Computed values

[HSE06] 4H-silicon carbide, (Si_C + B_C) complex, 4H polytype, charge 0, spin 1/2, on the quasi-cubic site of C and the quasi-cubic site of C, about C1 symmetry, nucleus: Si with 4 C at 1.88 to 1.89 Å, 4.78 Å from the atom with the most spin (remark: the isotropic part lacks core polarization): ²⁹Si isotropic hyperfine coupling constant = -9.67 MHz, anisotropic ²⁹Si hyperfine constant b (A∥ = a + 2b) = -1.87 MHz
[r²SCAN on HSE06 geometries] silicon-I, point defect Ag_Si, charge +1, spin 1, about Cs symmetry, nucleus: Si with 4 Si at 2.35 to 2.36 Å, 3.75 Å from the atom with the most spin, mean of 2 alike (remark: the ground state is unsure; the isotropic part lacks core polarization): ²⁹Si isotropic hyperfine coupling constant = -11.5 MHz, anisotropic ²⁹Si hyperfine constant b (A∥ = a + 2b) = -2.47 MHz